clean (100) surface of TiN, bis(ethylcyclopentadienyl)ruthenium adsorbed on a full inhibitor layer of ethanol (bound by EtOH → C2H5O* + ½ H2; 6.7 per nm²), less one molecule per cell,, 1.78 nm² cell by transition-state theory on rev-vdW-DF2//r²SCAN+rVV10 (remark: not checked against measurements; its electronic state is in doubt; with estimated vibrations) -> 150 °C rate constant for desorption as the intact molecule, as log10(k/s⁻¹) 12.1